According to PBEsol, Zr₂CaPbO₆ (P4/mmm) has a lowest q = 0 optical phonon frequency ν_opt (minus sign if imaginary) of -159.7 cm-1.
According to PBE, CaCdSn2 (P4/mmm) (+1.2% biaxial strain in the (001) plane) has a lowest q = 0 optical phonon frequency ν_opt (minus sign if imaginary) of 41.46 cm-1.
According to PET-OMat-S (machine-learned potential), MnFeCuO₄ (Imma) (remark: doubtful: it relaxed to a cell whose proportions differ from the given one's by over 8%) has a lowest q = 0 optical phonon frequency ν_opt (minus sign if imaginary) of -45.82 cm-1.
According to PBEsol, a sheet of WSeTe (+2.4% biaxial strain in its plane) has a lowest q = 0 optical phonon frequency ν_opt (minus sign if imaginary) of 138.6 cm-1.